Calculated properties

α-cristobalite SiO2(101) with 4.9 single silanols per nm², band of the skeletal bend at N bonded to two C and Si (mixed with the rock of CH3 bonded to C; one mode per cell) at the reacting site after the step O-SiMe3* + SiH2(NEt2)2 → O-SiH2(NEt2)* + SiMe3(NEt2) (earlier: SiMe3(NMe2) binds at O-H and loses NMe2 as HNMe2), 1.6 nm² cell | rev-vdW-DF2 (remark: not checked against measurements; the product may have lower forms; less sure, as it couples to atoms that were held) | infrared intensity (per cell, field normal to the surface) 15 km/mol